Calculated properties

* Al1 La1 Pd1 Zn2 (#44): DFT-r2SCAN nearest neighbours (Pd–Al) 2.51 Å, nearest neighbours (Zn–Zn) 2.55 Å, nearest neighbours (La–Zn) 3.24 Å
* Cd1 Cl6 In1 Np1 (#163): r2SCAN+U nearest neighbours (Cd–Cl) 2.65 Å, nearest neighbours (Np–Cl) 2.77 Å, nearest neighbours (In–Cl) 3.20 Å
* Br5 Cl2 Cs3 Sr2 (#139): r2SCAN+rVV10 nearest neighbours (Sr–Cl) 2.79 Å, nearest neighbours (Sr–Br) 2.95 Å, nearest neighbours (Cs–Cl) 3.34 Å, nearest neighbours (Cs–Br) 3.83 Å
* AgCu3S3 (R-3): DFT-r2SCAN nearest neighbours (Cu–S) 2.29 Å, nearest neighbours (Ag–S) 2.75 Å
* Ce1 Cs1 F6 Tl1 (#149): DFT-r2SCAN nearest neighbours (Ce–F) 2.17 Å, nearest neighbours (Tl–F) 2.77 Å, nearest neighbours (Cs–F) 3.03 Å
* Ag3 Se1 Te1 (#155): DFT-r2SCAN nearest neighbours (Ag–Se) 2.72 Å, nearest neighbours (Ag–Te) 2.91 Å
* bismuth pentafluoride (BiF5) (#15): r2SCAN+rVV10 nearest neighbours (Bi–F) 1.96 Å
* NiAs-type IrSn: DFT-r2SCAN nearest neighbours (Ir–Sn) 2.70 Å
* C14H18BrNO3 (#2): r2SCAN+rVV10 nearest neighbours (H–N) 1.02 Å, nearest neighbours (C–H) 1.08 Å, nearest neighbours (C–O) 1.21 Å, nearest neighbours (C–N) 1.37 Å, nearest neighbours (C–C) 1.38 Å, nearest neighbours (C–Br) 1.91 Å
* Cl8 Pb1 Sn3 (#221): r2SCAN+rVV10 nearest neighbours (Sn–Cl) 2.98 Å, nearest neighbours (Pb–Cl) 3.00 Å
* Y2PdTe (R-3m): r2SCAN+rVV10 nearest neighbours (Y–Pd) 2.85 Å, nearest neighbours (Y–Te) 3.15 Å
* Ga3 Sb3 Y10 (#189): DFT-r2SCAN nearest neighbours (Y–Ga) 3.01 Å, nearest neighbours (Y–Sb) 3.03 Å
* Co2 Ni3 (#12): DFT-r2SCAN nearest neighbours (Ni–Ni) 2.30 Å, nearest neighbours (Co–Co) 2.36 Å
* Al1 Au5 Bi1 (#123): DFT-r2SCAN nearest neighbours (Au–Al) 2.85 Å, nearest neighbours (Au–Au) 2.85 Å, nearest neighbours (Au–Bi) 3.04 Å
* monoclinic iron(III) sulfate: r2SCAN+U nearest neighbours (S–O) 1.47 Å, nearest neighbours (Fe–O) 1.97 Å
* La2 O6 Pu1 (#71): r2SCAN+U nearest neighbours (Pu–O) 2.12 Å, nearest neighbours (La–O) 2.41 Å
* Mo4 Nb5 Ru1 (#123): DFT-r2SCAN nearest neighbours (Nb–Mo) 2.76 Å, nearest neighbours (Nb–Ru) 2.78 Å
* Ca2Pd3AuAl4 (P-4m2): DFT-r2SCAN nearest neighbours (Pd–Al) 2.46 Å, nearest neighbours (Au–Al) 2.54 Å, nearest neighbours (Ca–Pd) 3.30 Å
* Co3 Ni4 Pt4 (#71): DFT-r2SCAN nearest neighbours (Co–Pt) 2.54 Å, nearest neighbours (Co–Ni) 2.55 Å, nearest neighbours (Ni–Ni) 2.55 Å, nearest neighbours (Ni–Pt) 2.55 Å
* Al2 Pd1 Zr6 (#189): DFT-r2SCAN nearest neighbours (Zr–Pd) 2.72 Å, nearest neighbours (Zr–Al) 2.97 Å
* Br1 F6 K3 Se1 (#127): DFT-r2SCAN nearest neighbours (Se–F) 1.94 Å, nearest neighbours (K–F) 2.86 Å, nearest neighbours (K–Br) 3.06 Å
* Cl5 P1 Pu4 (#12): r2SCAN+rVV10 nearest neighbours (Pu–P) 2.74 Å, nearest neighbours (Pu–Cl) 2.77 Å
* Ba6 Bi3 Sb1 (#14): r2SCAN+rVV10 nearest neighbours (Ba–Sb) 3.36 Å, nearest neighbours (Ba–Bi) 3.40 Å
* lithium metaplumbate (Li2PbO3) (#15): DFT-r2SCAN nearest neighbours (Li–O) 2.14 Å, nearest neighbours (Pb–O) 2.17 Å
* La2Co2SiC (Immm): DFT-r2SCAN nearest neighbours (Co–C) 1.77 Å, nearest neighbours (Co–Si) 2.35 Å, nearest neighbours (La–C) 2.66 Å
* ScZr2Se (Cmcm): DFT-r2SCAN nearest neighbours (Zr–Se) 2.78 Å, nearest neighbours (Sc–Se) 2.83 Å
* Ba2 La1 O6 Te1 (#87): DFT-r2SCAN nearest neighbours (Te–O) 2.07 Å, nearest neighbours (La–O) 2.35 Å, nearest neighbours (Ba–O) 2.80 Å
* Ge1 Pd8 Sb2 (#12): DFT-r2SCAN nearest neighbours (Pd–Ge) 2.52 Å, nearest neighbours (Pd–Sb) 2.62 Å
* Cs1 O8 P2 Pu1 (#147): DFT-r2SCAN nearest neighbours (P–O) 1.48 Å, nearest neighbours (Pu–O) 2.14 Å, nearest neighbours (Cs–O) 3.20 Å
* Cu1 Ga2 (#225): DFT-r2SCAN nearest neighbours (Cu–Ga) 2.49 Å
* Ac1 Cs3 Sb2 Te6 (#12): r2SCAN+rVV10 nearest neighbours (Sb–Te) 3.11 Å, nearest neighbours (Ac–Te) 3.31 Å, nearest neighbours (Cs–Te) 3.71 Å
* Cu2 Ga7 La3 (#166): DFT-r2SCAN nearest neighbours (Cu–Ga) 2.52 Å, nearest neighbours (Ga–Ga) 2.70 Å, nearest neighbours (La–Cu) 3.23 Å, nearest neighbours (La–Ga) 3.27 Å